rev-vdW-DF2 run on reaction Ir(EtCp)(chd)* + O* → Ir(EtCp)* + cyclo[CH(O)CHCH2CH2CHCH]* on Ir(111) precovered with 7.4 O per nm², 1.61 nm² cell, chd: 1,3-cyclohexadiene (remark: this method missed its lab check on clean surfaces' barriers; the clean surface's value is doubtful; DFT didn't follow the whole path; it binds differently on the clean surface; the clean surface's cell may differ in width) finished: energy of the transition state less that on the clean surface, both relative to the gas = 1.01 eV
RPBE//rev-vdW-DF2 run on dissociation of adsorbed MoO2F2 into adsorbed MoOF2 and O on Al-precovered Mo(110) (14.3 Al atoms per nm²), cell cross-section 1.12 nm^2 (remark: the clean surface was searched harder than the layer) finished: energy of the transition state less that on the clean surface, both relative to the gas = 0.87 eV
rev-vdW-DF2 run on the reaction Ru(CH2CHCH2)2(cod)* → Ru(CH2CHCH2)2* + cod* on Ru(0001) precovered with 10.1 H per nm², 1.59 nm² cell, cod: 1,5-cyclooctadiene (remark: this method missed its lab check on clean surfaces' barriers; the search may have missed a lower arrangement of the layer; DFT didn't follow the whole path; the clean surface's value is doubtful; it binds differently on the clean surface) finished: energy of the transition state less that on the clean surface, both relative to the gas = 0.32 eV
optB88-vdW//rev-vdW-DF2 run on the reaction Rh(CH2CHCH2)3* → Rh(CH2CHCH2)2(CH2CHCH)* + H* on Rh(211) precovered with 7.9 O per nm², 1.78 nm² cell (remark: the same calculation in rev-vdW-DF2 missed its lab check on clean surfaces' barriers; it binds differently on the clean surface) finished: energy of the transition state less that on the clean surface, both relative to the gas = 2.13 eV